Calculated properties

With r2SCAN+rVV10, we obtain for the etch step (*Si)Si(OH)3 + H2O(g) + H2O(g) → *SiH + H2O(g) + Si(OH)4(g) (H2O breaking the last Si-Si back bond, with a second H2O as the proton's relay; once the site has reacted with 2 H2O) on dimer-reconstructed Si(100)-(2×1) surface with each dimer atom capped by one H (surface area of 1.18 nm² per cell) a zero-point energy correction to the co-adsorption energy of the reactant pair before reaction of 0.20 eV and a zero-point vibrational energy correction to the overall reaction energy, separated reactants to separated products of -0.01 eV.

With r2SCAN+rVV10, we obtain for the etch step (*N)2(*NH)Si(OH) + HF(g) + NH3(g) → (*N)2SiF(OH)···*NH2 + NH3(g) (HF adding across the Si-N back bond (to *NH), with NH3 as the proton's relay) on β-Si3N4(0001) with 6.0 OH and 6.0 NH per nm² (1.50 nm² cell) (remark: a proton is already shared or passed in the adsorbed state; the surface is metastable, as it has a lower form) a zero-point contribution to the pre-reaction co-adsorption energy of the two molecules of 0.20 eV.